Simulation summary

RuAl [Pm-3m], antiphase boundary on (110), with a shift of 1/2[1-11], after sliding sideways from the ideal structure, under 2% compressive biaxial strain in the plane
functional: r2SCAN meta-GGA
remark: this method missed its lab check
fault energy: 554 mJ/m²